First-principles data

TS3 for Si–N cleavage in Si(NHSiH$_{3}$)(OH)$_{2}$-NHSiH$_{3}$ (Si3N4 cluster model) by OH⁻ in water (3 further explicit waters, etchant at 1 mol/L, associative path; at this point: Si-N breaks and H transfer) was studied in ωB97M-V/SMD//B3LYP-D4, where its Si-N Wiberg bond order (bond to the leaving group) equals 0.23, its intrinsic atomic orbital charge on the central Si equals 1.82 e and its intrinsic atomic orbital charge on the leaving N equals -0.97 e.